We ran LDA (VWN) on CaAl2S4 (calcium thioaluminate) (space group P-42m) and found that its average electron effective mass is 0.31 mₑ. When Ba3SrGa4Si4 (space group P-6m2) (uniaxially strained by -0.75% along [0001]) is calculated with MS-PBEl, the electronic density of states near the Fermi level (within about 0.4 eV) is 0.429 states/eV per atom, the strain energy is 0.421 meV/atom and the uniaxial tensile stress (negative in compression) is -0.546 GPa.